Computed values

| formula | case | theory | height of O relative to the top atomic plane of the clean surface [Å] | shortest d(O–Ru) [Å] | distance between O and its nearest O neighbour in the adsorbed layer [Å] | O Bader charge [e] |
|---|---|---|---|---|---|---|
| subsurface O_i in Ru(10-11) | O coverage 4.5 atoms/nm² (3 per cell), most weakly bound atom at its most stable site 2.15–4.3 Å below the surface, the rest staying adsorbed | rev-vdW-DF2 | -3.51 | 1.89 | 5.77 | -0.92 |